Simulation summary

Compound  Case  Functional  Remark  Result
surface reaction Si3H8* → SiH3SiH2SiH2* + H* on silicon-terminated Mo3Si(110) precovered with 3.7 N(CH3)2/nm²  1.35 nm² cell  harmonic transition-state theory on optB88-vdW//rev-vdW-DF2  the same calculation in rev-vdW-DF2 missed its lab check on clean surfaces' barriers; the layer rearranges into a higher form than its reference, and a lower one may exist; an adsorbate has partly split; the search may have missed a lower arrangement of the layer  log₁₀ of the forward rate constant kf (s⁻¹) at 200 °C 9.6; log₁₀ of the forward rate constant kf (s⁻¹) at 300 °C 10.1; log₁₀ of the forward rate constant kf (s⁻¹) at 400 °C 10.5
reaction CoCp2* → Co(Cp)* + (Cp)* on Co/Si-terminated CoSi(100) precovered with 10.2 H per nm²  1.56 nm² cell  harmonic transition-state theory on RPBE//rev-vdW-DF2  includes a transfer of charge that depends on the cell, and is probably overstated; a lower path may have been missed; DFT didn't follow the whole path; may be too fast, as any rise to the separated fragments isn't counted  log₁₀ of the forward rate constant kf (s⁻¹) at 200 °C -5.7; log₁₀ of the forward rate constant kf (s⁻¹) at 300 °C -2.5; log₁₀ of the forward rate constant kf (s⁻¹) at 400 °C -0.3
the reaction CH3CC* → CH2CC* + H* on Si-terminated Mo5Si3(110)  -  harmonic transition-state theory on rev-vdW-DF2  this method missed its lab check on barriers; the barrier may be too low, as DFT didn't follow the whole path  log₁₀ of the forward rate constant kf (s⁻¹) at 200 °C -1.9; log₁₀ of the forward rate constant kf (s⁻¹) at 300 °C 0.5; log₁₀ of the forward rate constant kf (s⁻¹) at 400 °C 2.1; log10 of the reverse rate coefficient in s⁻¹ per surface site at 300 °C, for unit coverages of the reacting species 3.8
splitting of an acac ligand from adsorbed Ir(acac)3, giving adsorbed Ir(acac)2 and co-adsorbed acac, on the iridium (111) surface precovered with 3.7 NH per square nanometre  1.61 nm² cell, acac: acetylacetonate  harmonic transition-state theory on rev-vdW-DF2  this method missed its lab check on clean surfaces' barriers; the layer has a lower arrangement that the search missed; the search may have missed a lower arrangement of the layer; may be too fast, as any rise to the separated fragments isn't counted  log₁₀ of the forward rate constant kf (s⁻¹) at 200 °C -2.9; log₁₀ of the forward rate constant kf (s⁻¹) at 300 °C 0.0; log₁₀ of the forward rate constant kf (s⁻¹) at 400 °C 2.0
reaction Si2Cl6* → SiCl2SiCl3* + Cl* on Si-terminated PtSi(011) (axes b < a < c) precovered with 3.8 CH3 per nm²  1.58 nm² cell  harmonic transition-state theory on optB88-vdW//rev-vdW-DF2  the same calculation in rev-vdW-DF2 missed its lab check on clean surfaces' barriers; DFT didn't follow the whole path; may be too fast, as any rise to the separated fragments isn't counted  log₁₀ of the forward rate constant kf (s⁻¹) at 200 °C 7.1; log₁₀ of the forward rate constant kf (s⁻¹) at 300 °C 7.9; log₁₀ of the forward rate constant kf (s⁻¹) at 400 °C 8.5; common logarithm of the reaction probability per surface collision from the gas phase at 300 °C, layer blocking not included -2.4
reaction Hf(NH2)Cp2Cl2* → Hf(HCl)Cp2(NH)Cl* on Hf/N-terminated HfN(100)  -  harmonic transition-state theory on optB88-vdW//rev-vdW-DF2  the same calculation in rev-vdW-DF2 missed its lab check on barriers; an adsorbate's ring lies on the surface, and has nearly left its metal; the path's real top is probably higher; only an estimate, as no saddle converged  log₁₀ of the forward rate constant kf (s⁻¹) at 200 °C -13.6; log₁₀ of the forward rate constant kf (s⁻¹) at 300 °C -9.0; log₁₀ of the forward rate constant kf (s⁻¹) at 400 °C -5.7; decadic logarithm of the backward rate coefficient in s⁻¹ at 300 °C 1.8
reaction Rh(EtCp)(CO)2* → Rh(cyclo[C(CHCH3)CHCHCHCH])(CO)2* + H* on Rh(111) precovered with 5.7 NH per nm²  1.57 nm² cell  harmonic transition-state theory on rev-vdW-DF2  this method missed its lab check on clean surfaces' barriers; may be too fast, as any rise to the separated fragments isn't counted  log₁₀ of the forward rate constant kf (s⁻¹) at 200 °C 6.2; log₁₀ of the forward rate constant kf (s⁻¹) at 300 °C 7.3; log₁₀ of the forward rate constant kf (s⁻¹) at 400 °C 8.2; common logarithm of the reaction probability per surface collision from the gas phase at 300 °C, layer blocking not included 0.0
reaction Ru(EtCp)2* → Ru(EtCp)* + (EtCp)* on Al-terminated RuAl(100) precovered with 13.6 H per nm²  1.61 nm² cell  harmonic transition-state theory on r2SCAN+rVV10//rev-vdW-DF2  the same calculation in rev-vdW-DF2 missed its lab check on clean surfaces' barriers; DFT didn't follow the whole path; may be too fast, as any rise to the separated fragments isn't counted  log₁₀ of the forward rate constant kf (s⁻¹) at 200 °C -2.6; log₁₀ of the forward rate constant kf (s⁻¹) at 300 °C 0.0; log₁₀ of the forward rate constant kf (s⁻¹) at 400 °C 1.9
the reaction Al(CH3CH(CH2)CH3)(Me-amd)* → Al(CH3CH(CH2)CH3)* + Me-amd* on Al/Cu-terminated θ-CuAl2(101)  Me-amd: N,N'-dimethylacetamidinate  harmonic transition-state theory on rev-vdW-DF2  this method missed its lab check on barriers; DFT didn't follow the whole path  log₁₀ of the forward rate constant kf (s⁻¹) at 200 °C 4.2; log₁₀ of the forward rate constant kf (s⁻¹) at 300 °C 5.5; log₁₀ of the forward rate constant kf (s⁻¹) at 400 °C 6.5; log10 of the reverse rate coefficient in s⁻¹ per surface site at 300 °C, for unit coverages of the reacting species 8.4
the reaction Ru(CO)5* + O* → Ru(CO)4* + CO2* on Ru(0001) precovered with 10.1 O per nm²  1.59 nm² cell  harmonic transition-state theory on rev-vdW-DF2  this method missed its lab check on clean surfaces' barriers; an adsorbed state may be short-lived; the path may rise further; only an estimate, as no saddle converged; may be too fast, as any rise to the separated fragments isn't counted  log10 of the site-normalized forward rate constant in s⁻¹ at unit coverages, 200 °C -6.7; log10 of the site-normalized forward rate constant in s⁻¹ at unit coverages, 300 °C -3.2; log10 of the site-normalized forward rate constant in s⁻¹ at unit coverages, 400 °C -0.8
the reaction Al(C2H5)2(Cp)* → Al(C2H5)2* + (Cp)* on Al-terminated Ni2Al3(10-11)  -  harmonic transition-state theory on rev-vdW-DF2  this method missed its lab check on barriers; an adsorbate's ring lies on the surface, and has nearly left its metal; the barrier may be too low, as DFT didn't follow the whole path  log₁₀ of the forward rate constant kf (s⁻¹) at 200 °C 8.7; log₁₀ of the forward rate constant kf (s⁻¹) at 300 °C 9.1; log₁₀ of the forward rate constant kf (s⁻¹) at 400 °C 9.5
surface reaction SiHCl3* → SiCl3* + H* on silicon-terminated TaSi2(10-12) precovered with 3.9 N(CH3)2/nm²  1.53 nm² cell  harmonic transition-state theory on r2SCAN+rVV10//rev-vdW-DF2  the same calculation in rev-vdW-DF2 missed its lab check on clean surfaces' barriers; the barrier may be too low, as DFT didn't follow the whole path; may be too fast, as any rise to the separated fragments isn't counted  log₁₀ of the forward rate constant kf (s⁻¹) at 200 °C -0.5; log₁₀ of the forward rate constant kf (s⁻¹) at 300 °C 1.8; log₁₀ of the forward rate constant kf (s⁻¹) at 400 °C 3.4; common logarithm of the reaction probability per surface collision from the gas phase at 300 °C, layer blocking not included -11.4
SiF(CH3)3(a) → SiF(CH3)2(a) + CH3(a) on the tungsten (110) surface  -  harmonic transition-state theory on RPBE//rev-vdW-DF2  a lower path, on which other bonds change too, may exist; only an estimate, as no saddle converged; the reactant is unbound in this method, so this means little  log₁₀ of the forward rate constant kf (s⁻¹) at 200 °C -5.4; log₁₀ of the forward rate constant kf (s⁻¹) at 300 °C -2.4; log₁₀ of the forward rate constant kf (s⁻¹) at 400 °C -0.4
step HCl* → Cl* + H* on the Si-terminated CoSi2(111) surface with a Cl precoverage of 9.9 nm⁻²  1.12 nm² cell  harmonic transition-state theory on optB88-vdW//rev-vdW-DF2  the same calculation in rev-vdW-DF2 missed its lab check on clean surfaces' barriers; the surface itself rearranges; the layer rearranges into a lower form than its reference; the layer has a lower arrangement that the search missed; counts from the reactant's rearranged layer; may include a further rebuilding of the surface  log₁₀ of the forward rate constant kf (s⁻¹) at 200 °C -0.4; log₁₀ of the forward rate constant kf (s⁻¹) at 300 °C 1.6; log₁₀ of the forward rate constant kf (s⁻¹) at 400 °C 3.1
elementary step CH2N* → HCN* + H* at the Si/Ti-terminated (0001) surface of Ti5Si3  -  harmonic transition-state theory on rev-vdW-DF2  this method missed its lab check on barriers; the program warned about an electronic state  log₁₀ of the forward rate constant kf (s⁻¹) at 200 °C 9.5; log₁₀ of the forward rate constant kf (s⁻¹) at 300 °C 10.0; log₁₀ of the forward rate constant kf (s⁻¹) at 400 °C 10.4; log10 of the reverse rate coefficient in s⁻¹ per surface site at 300 °C, for unit coverages of the reacting species -4.9
CH3CH(CH3)OH* → CH3CH(CH3)O* + H* on the Si/Ti-terminated C54-TiSi2(131) surface (lattice parameters a < b < c)  -  harmonic transition-state theory on optB88-vdW//rev-vdW-DF2  the same calculation in rev-vdW-DF2 missed its lab check on barriers  log₁₀ of the forward rate constant kf (s⁻¹) at 200 °C 9.3; log₁₀ of the forward rate constant kf (s⁻¹) at 300 °C 9.9; log₁₀ of the forward rate constant kf (s⁻¹) at 400 °C 10.4; log10 of the reverse rate coefficient in s⁻¹ per surface site at 300 °C, for unit coverages of the reacting species 2.4; log₁₀ of the surface reaction probability per collision from the gas phase at 300 °C 0.0
the reaction Ta((CH3)3CN)(HN(CH3)2)(NH)* → Ta((CH3)3CN)(NH)* + HN(CH3)2* on N-terminated ε-TaN(10-11)  -  harmonic transition-state theory on r2SCAN+rVV10//rev-vdW-DF2  the same calculation in rev-vdW-DF2 missed its lab check on barriers; the saddle is mainly another motion than the bond's breaking  log₁₀ of the forward rate constant kf (s⁻¹) at 200 °C -1.9; log₁₀ of the forward rate constant kf (s⁻¹) at 300 °C 0.8; log₁₀ of the forward rate constant kf (s⁻¹) at 400 °C 2.8; log10 of the reverse rate coefficient in s⁻¹ per surface site at 300 °C, for unit coverages of the reacting species 1.4
Si2Cl6* dissociating into SiCl2SiCl3* and Cl* on Ni/Si-terminated NiSi (111) precovered with 1.9 1-dimethylamino-2-propoxide per square nanometre  1.54 nm² cell, dmap: 1-dimethylamino-2-propoxide  harmonic transition-state theory on optB88-vdW//rev-vdW-DF2  the same calculation in rev-vdW-DF2 missed its lab check on clean surfaces' barriers; the layer has a lower arrangement that the search missed; the saddle is mainly another motion than the bond's breaking; may be too fast, as any rise to the separated fragments isn't counted  log₁₀ of the forward rate constant kf (s⁻¹) at 200 °C 8.4; log₁₀ of the forward rate constant kf (s⁻¹) at 300 °C 9.0; log₁₀ of the forward rate constant kf (s⁻¹) at 400 °C 9.5; common logarithm of the reaction probability per surface collision from the gas phase at 300 °C, layer blocking not included -1.5
detachment of the CCHCHCHCHCH ring from Mo(cyclo[CCHCHCHCHCH])* on Mo(110), with both the ring and Mo remaining adsorbed  -  harmonic transition-state theory on r2SCAN+rVV10//rev-vdW-DF2  the same calculation in rev-vdW-DF2 missed its lab check on barriers; an adsorbate's ring lies on the surface, and has nearly left its metal  log₁₀ of the forward rate constant kf (s⁻¹) at 200 °C 6.1; log₁₀ of the forward rate constant kf (s⁻¹) at 300 °C 7.3; log₁₀ of the forward rate constant kf (s⁻¹) at 400 °C 8.2
surface reaction Si2H6* → SiH3SiH2* + H* on silicon-terminated NbSi2(10-12) precovered with 7.8 CH3/nm²  1.53 nm² cell  harmonic transition-state theory on r2SCAN+rVV10//rev-vdW-DF2  the same calculation in rev-vdW-DF2 missed its lab check on clean surfaces' barriers; the surface itself rearranges; an adsorbed state may be short-lived; it may split as it lands; the layer rearranges into a higher form than its reference, and a lower one may exist; may include a further rebuilding of the surface; only an estimate, as no saddle converged  log₁₀ of the forward rate constant kf (s⁻¹) at 200 °C 10.4; log₁₀ of the forward rate constant kf (s⁻¹) at 300 °C 10.4; log₁₀ of the forward rate constant kf (s⁻¹) at 400 °C 10.4
dissociation of adsorbed AlH(CH3)2 into adsorbed Al(CH3)2 and H on the Cl-covered, Al-terminated Al3Ti(110) surface (10.0 Cl nm⁻²)  1.4 nm² cell  harmonic transition-state theory on optB88-vdW//rev-vdW-DF2  the same calculation in rev-vdW-DF2 missed its lab check on clean surfaces' barriers; the surface itself rearranges; an adsorbed state may be short-lived; the layer has a lower arrangement that the search missed; the barrier may be far too high, as the path may not begin at the reactant's lowest pose; the saddle has no imaginary mode on a rigid slab; may include a further rebuilding of the surface  log₁₀ of the forward rate constant kf (s⁻¹) at 200 °C 7.9; log₁₀ of the forward rate constant kf (s⁻¹) at 300 °C 8.6; log₁₀ of the forward rate constant kf (s⁻¹) at 400 °C 9.1
Al(CH3)3* → Al(CH3)2* + CH3* step on Al-terminated Al3Ta(110) already holding 8.6 CH3O* per nm²  1.4 nm² cell  harmonic transition-state theory on rev-vdW-DF2  this method missed its lab check on clean surfaces' barriers; an adsorbed state may be short-lived; the layer has a lower arrangement that the search missed; the saddle has no imaginary mode on a rigid slab; the surface itself rearranges; the layer rearranges into a higher form than its reference, and a lower one may exist; getting through the layer probably has a higher barrier  log₁₀ of the forward rate constant kf (s⁻¹) at 200 °C -14.4; log₁₀ of the forward rate constant kf (s⁻¹) at 300 °C -10.5; log₁₀ of the forward rate constant kf (s⁻¹) at 400 °C -7.7
Al(N(CH3)2)2Cl* → Al(N(CH3)2)2* + Cl* on the Al/Cu-terminated η2-CuAl(001) surface (axis setting b < c < a)  -  harmonic transition-state theory on optB88-vdW//rev-vdW-DF2  the same calculation in rev-vdW-DF2 missed its lab check on barriers  log₁₀ of the forward rate constant kf (s⁻¹) at 200 °C 2.4; log₁₀ of the forward rate constant kf (s⁻¹) at 300 °C 4.2; log₁₀ of the forward rate constant kf (s⁻¹) at 400 °C 5.6; log10 of the reverse rate coefficient in s⁻¹ per surface site at 300 °C, for unit coverages of the reacting species 5.6; log₁₀ of the surface reaction probability per collision from the gas phase at 300 °C 0.0
reaction Cu(hfac)(cod)* + O* → Cu(cyclo[CH2CH2CHCHCH2CHCHCH])(hfac)* + OH* on Cu(111)  cod: 1,5-cyclooctadiene, hfac: hexafluoroacetylacetonate  harmonic transition-state theory on RPBE//rev-vdW-DF2  a lower minimum lies just before the saddle  log10 of the site-normalized forward rate constant in s⁻¹ at unit coverages, 200 °C 1.3; log10 of the site-normalized forward rate constant in s⁻¹ at unit coverages, 300 °C 3.3; log10 of the site-normalized forward rate constant in s⁻¹ at unit coverages, 400 °C 4.8
reaction CH3C(C)C(C)CH3* → 2 CH3CC* on Ru/Si-terminated CsCl-type RuSi(110) precovered with 14.4 Si per nm²  0.97 nm² cell  harmonic transition-state theory on r2SCAN+rVV10//rev-vdW-DF2  the same calculation in rev-vdW-DF2 missed its lab check on clean surfaces' barriers; the surface itself rearranges; the layer rearranges into a higher form than its reference, and a lower one may exist; the barrier may be too low, as DFT didn't follow the whole path  log₁₀ of the forward rate constant kf (s⁻¹) at 200 °C -21.9; log₁₀ of the forward rate constant kf (s⁻¹) at 300 °C -15.2; log₁₀ of the forward rate constant kf (s⁻¹) at 400 °C -10.4
the reaction SiH3Cl* → SiH3* + Cl* on Si-terminated tetragonal WSi2(112) precovered with 12.9 O per nm²  1.24 nm² cell  harmonic transition-state theory on rev-vdW-DF2  this method missed its lab check on clean surfaces' barriers; the surface itself rearranges; it may split as it lands; may include a further rebuilding of the surface  log₁₀ of the forward rate constant kf (s⁻¹) at 200 °C -5.3; log₁₀ of the forward rate constant kf (s⁻¹) at 300 °C -2.3; log₁₀ of the forward rate constant kf (s⁻¹) at 400 °C -0.2
dissociation of SiHF3* into SiF3* and H* on the Si-terminated HfSi(210) surface (lattice parameters b < c < a)  -  harmonic transition-state theory on r2SCAN+rVV10//rev-vdW-DF2  the same calculation in rev-vdW-DF2 missed its lab check on barriers  log₁₀ of the forward rate constant kf (s⁻¹) at 200 °C 11.9; log₁₀ of the forward rate constant kf (s⁻¹) at 300 °C 12.2; log₁₀ of the forward rate constant kf (s⁻¹) at 400 °C 12.4; log10 of the reverse rate coefficient in s⁻¹ per surface site at 300 °C, for unit coverages of the reacting species 12.1; log₁₀ of the surface reaction probability per collision from the gas phase at 300 °C 0.0
elementary step *C2H2 → *CHC + *H on tetragonal-phase MoSi2(110) with mixed Mo/Si termination  -  harmonic transition-state theory on RPBE//rev-vdW-DF2  -  log₁₀ of the forward rate constant kf (s⁻¹) at 200 °C -5.5; log₁₀ of the forward rate constant kf (s⁻¹) at 300 °C -2.1; log₁₀ of the forward rate constant kf (s⁻¹) at 400 °C 0.3; log10 of the reverse rate coefficient in s⁻¹ per surface site at 300 °C, for unit coverages of the reacting species 5.1; log₁₀ of the surface reaction probability per collision from the gas phase at 300 °C 0.0
Me-amd loss from adsorbed Al(Me-amd)(CH3) on Al-terminated NiAl(100), giving adsorbed Al(CH3) and adsorbed Me-amd  Me-amd: N,N'-dimethylacetamidinate  harmonic transition-state theory on rev-vdW-DF2  this method missed its lab check on barriers  log₁₀ of the forward rate constant kf (s⁻¹) at 200 °C 5.7; log₁₀ of the forward rate constant kf (s⁻¹) at 300 °C 7.1; log₁₀ of the forward rate constant kf (s⁻¹) at 400 °C 8.1; log10 of the reverse rate coefficient in s⁻¹ per surface site at 300 °C, for unit coverages of the reacting species 4.3
reaction ScBr3* + Si* → ScBr2* + SiBr* on Sc/Si-terminated ScSi(010) (axes c < a < b)  -  harmonic transition-state theory on rev-vdW-DF2  this method missed its lab check on barriers  log10 of the site-normalized forward rate constant in s⁻¹ at unit coverages, 200 °C -5.4; log10 of the site-normalized forward rate constant in s⁻¹ at unit coverages, 300 °C -2.2; log10 of the site-normalized forward rate constant in s⁻¹ at unit coverages, 400 °C 0.0
reaction RhCl3* + Si* → RhCl2* + SiCl* on Si-terminated MnP-type RhSi(011) (axes b < a < c) precovered with 12.6 Si per nm²  1.58 nm² cell  harmonic transition-state theory on optB88-vdW//rev-vdW-DF2  the same calculation in rev-vdW-DF2 missed its lab check on clean surfaces' barriers; the surface itself rearranges; the layer rearranges into a higher form than its reference, and a lower one may exist; it may split as it lands; the barrier may be too high, as the path starts above the reactants' lowest state; the search may have missed a lower arrangement of the layer; may be too fast, as any rise to the separated fragments isn't counted; further bonds break past the saddle  log10 of the site-normalized forward rate constant in s⁻¹ at unit coverages, 200 °C -10.3; log10 of the site-normalized forward rate constant in s⁻¹ at unit coverages, 300 °C -6.2; log10 of the site-normalized forward rate constant in s⁻¹ at unit coverages, 400 °C -3.4
reaction SiH3CH3* → CH3* + SiH3* on Ni-terminated δ-Ni2Si(100) (axes b < a < c) precovered with 13.4 Si per nm²  1.05 nm² cell  harmonic transition-state theory on optB88-vdW//rev-vdW-DF2  the same calculation in rev-vdW-DF2 missed its lab check on clean surfaces' barriers; the surface itself rearranges  log₁₀ of the forward rate constant kf (s⁻¹) at 200 °C -6.0; log₁₀ of the forward rate constant kf (s⁻¹) at 300 °C -3.0; log₁₀ of the forward rate constant kf (s⁻¹) at 400 °C -0.8; log10 of the reverse rate coefficient in s⁻¹ per surface site at 300 °C, for unit coverages of the reacting species -12.4; log₁₀ of the surface reaction probability per collision from the gas phase at 300 °C -14.0